{"formula": "Au", "sg": "Im-3m", "xc": "DFT-r2SCAN", "avg. Bader vol. (Au) [Å³]": 17.6}